HSE06 predicts that amorphous Mg0.55Al0.35Ta0.1O1.325 (remark: a learned potential made the glass) has a calculated band gap including tail states of 5.09 eV.

HSE06 gives amorphous Al0.405La0.36Si0.165Ti0.07O1.618 (remark: a learned potential made the glass) a calculated band gap including tail states of 5.18 eV.

HSE06 predicts that amorphous Mg0.5Al0.31Si0.19O1.345 (remark: a learned potential made the glass) has a calculated band gap including tail states of 5.00 eV.

r²SCAN gives amorphous Si59Al29Y12 oxide (remark: a learned potential made the glass) a calculated band gap including tail states of 4.39 eV.

HSE06 predicts that amorphous Si0.73La0.2Ta0.07O1.935 (remark: a learned potential made the glass) has a calculated band gap including tail states of 5.20 eV.

HSE06 gives amorphous La0.5Si0.26Al0.24O1.63 (remark: a learned potential made the glass) a calculated band gap including tail states of 5.34 eV.

HSE06 predicts that amorphous Si0.8Al0.2O1.9 (remark: a learned potential made the glass) has a calculated band gap including tail states of 6.08 eV.

HSE06 gives amorphous Si0.41La0.3Al0.29O1.705 (remark: a learned potential made the glass) a calculated band gap including tail states of 5.63 eV.

r²SCAN predicts that amorphous Ta40Si35Y25 oxynitride with 40% N (remark: a learned potential made the glass) has a calculated band gap including tail states of 2.75 eV.

HSE06 gives amorphous La0.65Al0.35O1.5 (remark: a learned potential made the glass) a calculated band gap including tail states of 5.03 eV.

HSE06 predicts that amorphous Si0.41La0.3Al0.29OxNy (N/(N+O) = 0.2) (remark: a learned potential made the glass) has a calculated band gap including tail states of 4.38 eV.

r²SCAN gives amorphous Al0.54Si0.36Y0.1O1.68 (remark: a learned potential made the glass) a calculated band gap including tail states of 4.40 eV.